{"formula": "lithium interstitial in amorphous La2Si2O7", "case": "total cell charge +1, mean over cells of the lowest-energy site", "xc": "r2SCAN", "remark": "this method missed its lab check; a learned potential made the glass", "minimum interatomic distance to Li [angstrom]": 1.88}
{"formula": "lithium interstitial in amorphous Zr2Al2O7", "case": "total cell charge 0, mean over cells of the lowest-energy site", "xc": "r2SCAN", "remark": "this method missed its lab check; a learned potential made the glass; charge or spin leaves the guest in some cells", "minimum interatomic distance to Li [angstrom]": 1.92}
{"formula": "extra Li atom in borophosphosilicate glass with 3 B and 2 P per 14 Si", "case": "total cell charge +1, mean over cells of the lowest-energy site", "xc": "r2SCAN", "remark": "this method missed its lab check; the glass is a bond-switching model", "minimum interatomic distance to Li [angstrom]": 1.86}